PH₂ adsorbate on Ru(0001)
functional: rev-vdW-DF2
Bader charge on the adsorbate (net): -0.16 e
ΔWF on adsorption, 1.02 nm² per adsorbate: -0.12 eV
highest adsorbate normal-mode frequency (harmonic approximation): 1493 cm-1

MoCl₅* on H-precovered Mo(321), 10.8 H nm⁻², surface cell area 1.11 nm²
functional: rev-vdW-DF2
remark: the layer rearranges into a higher form than its reference, and a lower one may exist; it may split as it lands
Bader charge on the adsorbate (net): -1.45 e
work function change upon adsorption, ΔΦ: 0.42 eV
highest adsorbate normal-mode frequency (harmonic approximation): 348 cm-1

CHOH adsorbed on Rh(111) with a precoverage of 9.9 CO nm⁻², surface cell area 1.01 nm²
functional: rev-vdW-DF2
Bader charge on the adsorbate (net): -0.03 e
work function change upon adsorption, ΔΦ: -0.49 eV
highest adsorbate normal-mode frequency (harmonic approximation): 3444 cm-1

HCOOH on the (101) surface of α-cristobalite SiO₂ carrying 4.9 F atoms per nm², intact molecule, surface coverage 0.61 nm^-2
functional: r2SCAN+rVV10
Bader charge on the adsorbate (net, positive for electron loss): 0.01 e
adsorbate-induced shift of the vacuum level: -0.22 eV